* SrMg2Ag3 [Cmcm]: r2SCAN average Bader volume of Sr 22.9 Å³, average Bader volume of Mg 8.5 Å³, average Bader volume of Ag 34.7 Å³
* SnNbTi [P6<sub>3</sub>/mmc], 119Sn Mössbauer spectroscopy: r2SCAN Sn isomer shift relative to CaSnO<sub>3</sub> or SnO<sub>2</sub> 1.56 mm/s, QS(Sn) -0.27 mm/s, main component V<sub>zz</sub> of the EFG tensor at Sn 3.29 ×10²¹ V/m², η<sub>Q</sub>(Sn) 0.00
* Sm2Co15Ga2 [R-3m]: r2SCAN average Bader charge of Sm 1.50 e, average Bader charge of Co -0.22 e, average Bader charge of Ga 0.14 e
* Li4PdPuO6 [C2]: r2SCAN+U magnitude of the spin contribution to the plutonium magnetic moment in the presence of SOC 3.33 μB
* ZnCoLa<sub>4</sub> [F-43m]: r2SCAN net magnetization 0.00 Bohr magnetons per atom
* Ho3TaO7 [C2221]: r2SCAN distance between the nearest tantalum and oxygen atoms 1.92 Å, distance between the nearest holmium and oxygen atoms 2.19 Å
* Ca5In4Ge [P4/mmm]: r2SCAN density of electronic states at ε<sub>F</sub> 0.42 per eV per atom
* CrCuTe<sub>4</sub> [P2/m]: r2SCAN+rVV10 magnitude of the spin contribution to the chromium magnetic moment in the presence of SOC 3.08 μB
* simple cubic bismuth [Pm-3m]: r2SCAN+rVV10 first-neighbor distance r(Bi–Bi) 3.23 Å
* SnCu<sub>4</sub>Cr [F-43m]: r2SCAN density of electronic states at ε<sub>F</sub> 0.29 per eV per atom
* AlFe<sub>4</sub>Zr [F-43m]: r2SCAN average Bader charge of Zr 1.41 e, average Bader charge of Fe -0.55 e, average Bader charge of Al 0.80 e
* PaHTeS [R3m]: r2SCAN+rVV10 formation energy -1.19 eV/atom
* Li4CrW3O12 [P1]: r2SCAN+U magnitude of the spin contribution to the chromium magnetic moment in the presence of SOC 2.38 μB
* NaLiUS3 [P21/m]: r2SCAN effective electron mass in the b direction 4.0 m_0, electron effective mass m<sub>e</sub>* along the a direction 6.9 m_0
* BaPd2P4 [I4/mmm]: r2SCAN interband ε<sub>2</sub> at 3 eV 6.4, interband ε<sub>2</sub> at 5 eV 8.6
* Cd<sub>3</sub>Rb<sub>2</sub>Cl<sub>8</sub> [C2/m]: r2SCAN+rVV10 volume 30.1 Å³/atom
* BiNi<sub>2</sub>Hf<sub>2</sub> [P4/mbm]: r2SCAN small-sphere absorption in water over the 400–700 nm range 12 μm²/μm³, small-sphere absorption in water over the 700–1350 nm range 4.0 μm²/μm³
* Al<sub>3</sub>Sc<sub>2</sub>Si<sub>2</sub> [C2/m]: r2SCAN formation energy -0.54 eV/atom
* Ir<sub>8</sub>FeCr<sub>2</sub> [C2/m]: r2SCAN volume 13.8 Å³/atom
* AlFe<sub>3</sub>C [R-3m]: r2SCAN largest on-site spin moment (sphere-integrated) 2.13 μB
* RbOsO4F [C2/m]: r2SCAN shifted to the HSE06 gap refractive index extrapolated to infinite wavelength 1.72, electronic dielectric constant 2.95, refractive index at 589 nm 1.77, long-wavelength Δn 0.024, optical anisotropy Δn (589 nm) 0.024, Abbe number (ν<sub>d</sub>) 18
* TiCuBaS<sub>3</sub> [Cmcm]: r2SCAN volume 20.5 Å³/atom
* Mg4Ir2In5 [P2/m]: r2SCAN elastic constant C<sub>44</sub> 23.7 GPa, elastic constant C<sub>55</sub> 23.6 GPa, elastic constant C<sub>66</sub> 16.5 GPa, elastic constant C<sub>15</sub> -10.9 GPa, elastic constant C<sub>25</sub> 7.7 GPa, elastic constant C<sub>35</sub> -2.9 GPa
* SnGaIn<sub>2</sub>Se<sub>6</sub> [C2/c]: r2SCAN+rVV10 number of electrons in occupied 5s states per Sn atom 1.7, tin 5s band centre (filled states only, Fermi level at zero) -6.38 eV, number of electrons in occupied 5p states per Sn atom 1.8, number of electrons in occupied 4p states per Se atom 4.5, selenium 4p band centre (filled states only, Fermi level at zero) -3.01 eV